{"compound": "CsPtF6", "space_group": "R-3m", "method": "DFT (PBEsol)", "mean atomic volume [Å^3/atom]": 18.1}
{"compound": "Kr", "space_group": "Fm-3m", "method": "HSE06+D3", "mean atomic volume [Å^3/atom]": 54.5}
{"compound": "PtCu2Al3", "space_group": "P-3m1", "method": "MACE-MPA-0 (machine-learned potential)", "mean atomic volume [Å^3/atom]": 13.6}
{"compound": "Cr3Mo3Si2", "space_group": "R-3", "system": "uniaxial strain ∥ [1-100]: -1%", "method": "CHGNet 0.3.0 (machine-learned potential)", "mean atomic volume [Å^3/atom]": 13.4}
{"compound": "Pt5NiAs", "space_group": "P4/mmm", "method": "MACE-MPA-0 (machine-learned potential)", "mean atomic volume [Å^3/atom]": 15.7}
{"compound": "SrCu2SiSe4", "space_group": "I222", "method": "r2SCAN meta-GGA", "mean atomic volume [Å^3/atom]": 23.6}
{"compound": "Au2SnSb", "space_group": "P4/mmm", "method": "revTPSS", "mean atomic volume [Å^3/atom]": 22.6}
{"compound": "Hg3Zn5S5Se3", "space_group": "P3m1", "system": "(0001) in-plane biaxial strain of +1%", "method": "Stillinger-Weber (force field)", "mean atomic volume [Å^3/atom]": 23.0}
{"compound": "CsAlS2", "space_group": "C2/c", "method": "SCAN", "mean atomic volume [Å^3/atom]": 30.8}
{"compound": "MgTi4Co5", "space_group": "P4/mmm", "method": "DFT (PBEsol)", "mean atomic volume [Å^3/atom]": 12.8}
{"compound": "MoWSi4", "space_group": "P4/nmm", "method": "MACE-MPA-0 (machine-learned potential)", "mean atomic volume [Å^3/atom]": 13.5}
{"compound": "Ag12NiIn3", "space_group": "P4/mmm", "method": "DFT (PBEsol)", "mean atomic volume [Å^3/atom]": 17.0}